Computed values

When O on N's site next to a vacancy of B in h-BN (P63/mmc) (at the measured lattice, charge -1, spin 1/2, about C2v symmetry, nucleus: N with 3 B at 1.43 to 1.47 Å, 2.47 Å from the atom with the most spin, mean of 2 alike) is calculated with PBEsol on HSE06 geometries, the a<sub>iso</sub>(¹⁴N) is 7.60 MHz, the axial part b of the ¹⁴N hyperfine interaction (A∥ = a<sub>iso</sub> + 2b) is 1.31 MHz, the ¹⁴N quadrupole coupling constant e²qQ/h is -0.14 MHz and the N↑ − N↓ in the atom's Voronoi cell is 0.021 electrons.
When SiH<sub>4</sub>(ads) on TaSi<sub>2</sub>(10-12) with Si termination and a precoverage of 11.8 Si/nm² (simulation cell of 1.53 nm² in the surface plane) is calculated with RPBE//rev-vdW-DF2 (remark: the same calculation in rev-vdW-DF2 missed its lab check on clean surfaces), the binding energy to the surface (negative if bound) is 0.22 eV.
When an O atom (bonded to 1 In and 2 Ga; 2.41 Å from the defect) at an O vacancy (charge +2; the missing O was bonded to 2 In and 2 Ga; nearest metals Ga at 2.1 Å, In at 2.3 Å, Ga at 2.4 Å, In at 2.7 Å and Ga at 3.3 Å) in amorphous phase of In-Ga-Zn-O with 2:3:1 cation stoichiometry is calculated with LAK on r2SCAN geometries (remark: such values missed their lab check; a learned potential made the glass), the ¹⁷O QCC (C_Q) is 4.77 MHz.
We ran r2SCAN with semicore states on the 108 O atoms in amorphous ternary oxide containing indium and gallium in a mole ratio of 1 to 5 (non-defective cell, melt-quench realization 8) (remark: such values missed their lab check; a learned potential made the glass) and found that its overall mean magnitude of the ¹⁷O NMR quadrupolar coupling C_Q is 4.92 MHz, its site-averaged magnitude of the ¹⁷O NMR quadrupolar coupling C_Q (94 sites with 3 metal atoms in the first coordination shell) is 5.22 MHz and its site-averaged magnitude of the ¹⁷O NMR quadrupolar coupling C_Q (12 sites with 4 metal atoms in the first coordination shell) is 2.48 MHz.
When antipolar orthorhombic (Pbca) HfO<sub>2</sub> doped with 12.5 cat.% La, charge-compensated by oxygen vacancies on 3.12% of the O sites (Hf<sub>28</sub>La<sub>4</sub>O<sub>62</sub> SQS supercell, one configuration, matched to the polar phase's (001) plane at 0% biaxial strain, own lowest-energy orientation) is calculated with r2SCAN (remark: not checked against measurements), the shortest lattice parameter of the pseudocubic cell is 5.107 Å, the b<sub>pc</sub> (a<sub>pc</sub> ≤ b<sub>pc</sub> ≤ c<sub>pc</sub>) is 5.148 Å and the pseudocubic long-axis length is 5.289 Å.
We ran r2SCAN-D4/SMD//B3LYP-D4 on the aqueous cleavage of the Si-N bond of Si(OPO(OH)2)(OH)2-NHSiH3 (a cluster model of nitride in phosphoric acid) by F⁻ with NH4⁺ (associative route in 1 M pre-associated etchant with 3 extra explicit solvent waters) (remark: this method missed its lab check; a deeper minimum may come first, from which it would be higher; ωB97M-V's Si-N barriers are far below those from measured etch rates) and found that its maximum Gibbs energy rise from the reactants or any minimum to a later transition state at 25 °C is 33.6 kJ mol⁻¹ and its log10 of the reaction rate per bond in 1/s from the Eyring equation at 25 °C with the preassociated etchant complex at 1 M is 6.9.
We ran r2SCAN on interstitially incorporated Rh in amorphous MgSiO<sub>3</sub> (charge state +2, averaged over the lowest-energy site in each cell) (remark: this method missed its lab check; a learned potential made the glass) and found that its shortest interatomic distance from Rh is 2.09 Å.
We ran CCSD(T)//ωB97X-D3(BJ) on the gas-phase dissociative ionization e⁻ + ZnMe2(OMe2) → ZnMe(OMe2) + CH3⁺ + 2 e⁻ (remark: not checked against measurements) and found that its thermochemical onset at 0 K is 13.08 eV.